Calculations on 3R β-CuCNS with PET-OMAD-S (machine-learned potential) yield a K0 of 54 GPa.